Calculated properties

[B3LYP-D3(BJ)] SiH3(NCC(F)(F)F), 200 °C: E_saddle (oxide) = 0.69 eV, reaction energy E_rxn on the oxide substrate = -0.66 eV
[r²SCAN+rVV10] Cs2Ta3SnSb4 in R-3m: magnetic moment = 0.00 μ_B/atom
[LDA] dilute Sb in Cu (200 °C, +0.4 GPa) (remark: positive pressure is hydrostatic tension): binding energy of the vacancy–solute complex = 0.594 eV, migration barrier for solute–vacancy exchange = 0.489 eV, activation energy of diffusion of the solute = 1.64 eV, log10 of the impurity diffusion coefficient in cm² s⁻¹ = -19.53
[a learned potential, on slabs that it relaxed and DFT didn't] HfGeTe in P4/nmm, face: (0 0 1): weighted surface energy ⟨γ⟩ from the Wulff construction (slabs optimised with an ML potential, not with DFT) = 0.72 J/m², area fraction of the dominant facet family in the Wulff shape (MLIP-relaxed slabs, no DFT relaxation) = 59 %, flatness of the Wulff construction from slabs optimized with a machine-learned interatomic potential and not with DFT = 3.16, Wulff shape elongation (MLIP-relaxed slabs, no DFT relaxation) = 1, Wulff shape sphericity (MLIP-relaxed slabs, no DFT relaxation) = 0.74, A({001})/A_total in the Wulff construction (slabs relaxed by MLIP only, not DFT) = 59 %